Calculated properties

crystal	space group	case	theory	remark	result
lithium rhodium gallium oxide LiRh4GaO8	F-43m	neutral antisite Rh on the Ga sublattice, 56-atom cell	PBEsol+SOC	-	net μ_spin per cell 2.003 μB; largest local spin magnetic moment μ_spin 1.441 μB; largest single-atom μ_orb (magnitude) 0.214 μB
In5As2Sb3	C2/m	neutral O in an interstitial position, 30-atom cell	OFR2	-	electronic DOS in a window of about ±0.4 eV centered on the Fermi energy 0.441 states/eV per atom
intermetallic YCo2Ga2	P4/nmm	-	PBEsol	-	incompressibility 131 GPa
SiSn(001) slab	I2_13	14.3 Å film, hydrogen-capped	PET-OMat-S (machine-learned potential)	-	E_surf with the bulk solid and H2 molecules as reference states 0.045 J m⁻²
intermetallic CaMg5Cu2	Immm	-	optB88-vdW	doubtful: it includes the strain energy of another functional's geometry	formation energy from the elements -0.1 eV/atom
zincblende SnC	-	neutral C monovacancy, 32-atom cell, C-rich	r2SCAN	-	ΔEf 1.5 eV
intermetallic TiTaAl	-	slab model of the (10-10) surface, about 8 Å thick, with Ga for the outermost Al	r2SCAN	-	theoretical energy gap 0.0 eV
Ga4Se3S	Cm	atomically thin sheet, 2 layers	LDA	-	direction-averaged hole mass mh (harmonic mean) 2.504 mₑ
Al3As2Sb(10-10) slab	P6_3mc	10.7 Å film	PBEsol	-	ionization energy 4.8 eV
tantalum vanadium boride TaVB3	Cmcm	(001)-oriented surface, 6.1 Å film	PET-MAD-S 1.6 (machine-learned potential)	-	γ_surf 3.4 J m⁻²
intermetallic FePtNi2	I4/mmm	-	PBEsol	-	formation energy from the elements -0.1 eV/atom
Cd5Zn5S8Se2	Cm	neutral Zn monovacancy (site 4 of 5), 40-atom cell	PBEsol	doubtful	net μ_spin per cell 0.453 μB; largest local spin magnetic moment μ_spin 0.054 μB
Sr2Au3Ga4Sb	C222	-	r2SCAN	-	cell length a 6.342 angstrom; unit-cell parameter b 6.396 angstrom; unit-cell edge length c 11.00 angstrom
indium gallium selenide InGaSe3	Cc	-	PET-OMat-S (machine-learned potential)	-	formation energy from the elements -0.6 eV/atom
SrSeO4(001) slab	I4_1/a	6.1 Å film	r2SCAN	-	conduction band minimum below the vacuum level 3.0 eV
intermetallic Pt6Ni5Al(100) slab	C2/m	12.9 Å film	HSE12	-	theoretical energy gap 0.0 eV